First-principles data

1. monoclinic HfO₂ (P2₁/c, monoclinic), substitutional magnesium on the hafnium site next to substitutional silicon on the hafnium site (MgHf–SiHf), charge -1, spin 1/2, about C1 symmetry, nucleus: Hf with 7 O at 2.03 to 2.33 Å, 3.51 Å from the atom with the most spin: DD-PBE0 on HSE06 geometries (remark: this charge is never the stable one) N↑ − N↓ in the atom's Voronoi cell 0.000 electrons
2. 3C-SiC, substitutional boron on the silicon site next to a silicon-site vacancy (BSi–VSi), 3C polytype, charge -1, spin 1, about Cs symmetry, nucleus: Si with 4 C at 1.84 to 1.90 Å, 1.84 Å from the atom with the most spin: r2SCAN on HSE06 geometries (remark: the ground state is unsure; may be spin-contaminated) N↑ − N↓ in the atom's Voronoi cell 0.005 electrons